Simulation summary

cubic SrTiO3 in Pm-3m, neutral V_{Ti} defect, 35-atom cell | AM05 (remark: doubtful) | net spin moment of the cell 4 μB
zinc blende SiGe in F-43m, neutral V_{Ge} defect, 54-atom cell | optB88-vdW (remark: doubtful) | net spin moment of the cell 0.191 μB | largest spin moment on one atom 0.027 μB
AuAlC2N4 in C2/m, neutral Al_{i} defect, 24-atom cell | DFT (LDA) (remark: doubtful) | net spin moment of the cell 0.004 μB | largest spin moment on one atom 0.001 μB
BiSc3Se2Te3S, neutral V_{Sc} defect (next to 3 Se and 3 Te) in a sheet, 20-atom cell | DFT (LDA) (remark: doubtful: the cell, or its vacuum, may be too small for this result) | net spin moment of the cell 0.000 μB | largest spin moment on one atom 0.000 μB
CoBi2SnO6 in R3, neutral V_{O} defect (site 2 of 2), 30-atom cell | DFT-PBEsol | net spin moment of the cell 8.919 μB | largest spin moment on one atom 2.534 μB
SiCO4 in C2221, N substituting for O (site 1 of 2), 12.5% N | DFT (r2SCAN) | net spin moment of the cell 1 μB | largest spin moment on one atom 0.449 μB
GeSiO4 in C222_1, N_{O} defect (site 2 of 2), 12.5% N | PW91 | net spin moment of the cell 1 μB | largest spin moment on one atom 0.296 μB
MgO, Au_{Mg} defect, 12.5% Au | DFT (r2SCAN) | net spin moment of the cell 1 μB | largest spin moment on one atom 0.493 μB